Calculated properties

At the r²SCAN+rVV10 level, a surface W atom (bonded to 10 W, and to 3 C and N of the adsorbate; level with the adsorbate-free surface's top heavy atom) beside intact adsorbed benzotriazole on adsorbate-free W(110) (surface coverage 0.88 nm⁻²) shows a length of the shortest tungsten–tungsten bond of 2.65 Å, a longest W–W bond length of 3.27 Å, a length of the shortest tungsten–carbon bond to the adsorbate of 2.20 Å, a longest surface–adsorbate W–C bond of 2.52 Å and a W–N(ads) bond length of 2.28 Å.